DFT results

C6H8Al2O4 (P-1) (-1% uniaxial strain along [001]) was studied in GW (G₀W₀@HSE06), where its calculated direct band gap equals 5.956 eV.
RbY<sub>2</sub>TlSe<sub>4</sub> (P-6m2, no. 187) (+2% (11-20) biaxial strain, out-of-plane dimension fixed) was studied in HSE06, where its calculated direct band gap equals 3.258 eV, its orientationally averaged effective hole mass (harmonic average) equals 0.681 m₀, its elastic strain energy equals 6.495 meV per atom and its mean in-plane stress (negative in compression) equals 1.706 GPa.
Bi<sub>6</sub>S<sub>2</sub>Te<sub>7</sub> (C2/m, no. 12) was studied in LDA (remark: doubtful: it relaxed to a cell whose proportions differ from the given one's by over 8%), where its calculated direct band gap equals 0.169 eV.
CsKCu<sub>2</sub>C<sub>4</sub> (P4/mmm, no. 123) (ε<sub>biax</sub> = +1.5% in the (001) plane) was studied in HSEsol, where its calculated direct band gap equals 3.094 eV.